Calculated properties

| Crystal | Symmetry | Case | Method | Remark | Cleavage energy [J/m2] |
|---|---|---|---|---|---|
| BiSbTe3 | P2/m | 2D slab, 1 layer | PET-MAD-S 1.6+D3(BJ) (machine-learned potential) | - | 0.34 |
| alpha-SnO | P4/nmm | 2D slab, 1 layer | vdW-DF-cx | - | 0.55 |
| Ga2TeSe | P-3m1 | 2D slab, 1 layer | PET-MAD-S 1.6+D3(BJ) (machine-learned potential) | - | 0.28 |
| PtS2 | P-3m1 | sheet, 2 layers | PBE+D3(BJ) | - | 0.61 |
| GaInO2 | R3m | 2D slab, 3 layers | LDA | - | 0.45 |
| LiSbSe2 | P4/nmm | sheet, 1 layer | PBE+D3(BJ) | - | 0.58 |
| GeSSe | P3m1 | 2D slab, 4 layers | PET-MAD-S 1.6+D3(BJ) (machine-learned potential) | - | 0.37 |
| BiAsN2F2 | C2/c | 2D slab, 1 layer | PBE+D3(BJ) | - | 0.32 |
| MoWS3Se | Cm | 2D slab, 2 layers | PET-OMat-S+D3(BJ) (machine-learned potential) | - | 0.54 |
| PtSnS4 | C2/m | 2D slab, 2 layers | rev-vdW-DF2 | - | 0.31 |
| 3R-WS2 | R3m | sheet, 1 layer | PBE+D3(BJ) | - | 0.55 |
| Nb2O5 | P21/m | 2D slab, 1 layer | MACE-MPA-0+D3(BJ) (machine-learned potential) | - | 0.49 |
| alpha-GeSe | - | 2D slab, 4 layers | LDA | doubtful | 0.37 |
| 4H-SnS2 | - | 2D slab, 3 layers | CHGNet 0.3.0+D3(BJ) (machine-learned potential) | - | 0.37 |
| Sb4SeSTe4 | Pm | 2D slab, 2 layers | r2SCAN+rVV10 | - | 0.29 |
| GaInSSe | R3m | 2D slab, 2 layers | PBE+D3(BJ) | - | 0.32 |